Simulation summary

H/Si(110) at a coverage of one H on every top-layer Si atom, etch step (*Si)(*SiH)SiCl2 + HCl(g) → (*SiH)SiCl3 + *SiH (HCl breaking the Si-Si back bond; once the site has reacted with 1 HCl), 1.25 nm² surface cell by r²SCAN+rVV10 (remark: its k-points omit Γ, so the gap may be too wide) -> highest occupied level of the slab (before the step, relative to vacuum) -5.55 eV, lowest unoccupied level of the slab (before the step, relative to vacuum) -3.52 eV
amorphous SiO2 with 4.1 Si-CH3 per nm², etch step (*O)3Si(CH3) + HF(g) + HF(g) → (*O)2SiF(CH3) + *OH + HF(g) (HF breaking the Si-O back bond, with a second HF as the proton's relay), at the Si that starts bonded to O at 1.62, O at 1.64, O at 1.67 and C at 1.85 Å, whose 1.62 Å bond breaks, 1.45 nm² cell by r²SCAN+rVV10 (remark: may include the release of crowding strain; one patch of a glass that a learned potential made; one site of one small amorphous model) -> highest occupied level of the slab (after the step, with any gaseous product gone, relative to vacuum) -6.84 eV, lowest unoccupied level of the slab (after the step, with any gaseous product gone, relative to vacuum) -1.12 eV, change in the cell's outward dipole (after the step, with any gaseous product gone, from the surface before the step) 0.05 e Å